[PBEsol] MgCu3S2Te2 [C2, monoclinic] (remark: doubtful: the cell and its end members may not have kept one structure): mixing enthalpy with respect to I-42d Cu2STe and I-42d Mg2STe = 42.78 meV per atom